GaP, Te substitutional on P next to a Si substitutional on Ga, charge 0, atom: Te with 3 Ga at 2.61 Å, part of the defect by r²SCAN ΔSCF (remark: such values missed their lab check, which had only other elements; one k-point can split like atoms by about 0.3 eV) => Te 3d BE shift referenced to the tellurium-on-phosphorus defect with charge +1 -0.78 eV, initial-state component of the Te 3d XPS chemical shift, referenced to tellurium substituting for phosphorus in the +1 charge state -0.82 eV, Te 3d XPS shift due to final-state effects (referenced to tellurium substituting for phosphorus in the +1 charge state) 0.04 eV